- reaction of ZrHCl3 with H2 to form ZrH2Cl2 and HCl in the gas phase: collision-limit rate theory on ωB97M-V//ωB97X-D3(BJ) (remark: this method missed its lab check on rates; no saddle was found, and the real rate may be far lower) upper bound on log₁₀(k_∞/k_coll) at 100 °C -26.5, upper bound on log₁₀(k_∞/k_coll) at 200 °C -20.7, upper bound on log₁₀(k_∞/k_coll) at 300 °C -16.9, upper bound on log₁₀(k_∞/k_coll) at 400 °C -14.3
- the gas-phase ligand exchange ScCl3 + Ga(CH3)3 → Sc(CH3)Cl2 + Ga(CH3)2Cl: collision-limit rate theory on ωB97M-V//ωB97X-D3(BJ) (remark: not checked against measurements; no saddle was found, and the real rate may be far lower) upper bound on log₁₀(k_∞/k_coll) at 100 °C -7.7, upper bound on log₁₀(k_∞/k_coll) at 200 °C -5.8, upper bound on log₁₀(k_∞/k_coll) at 300 °C -4.5, upper bound on log₁₀(k_∞/k_coll) at 400 °C -3.6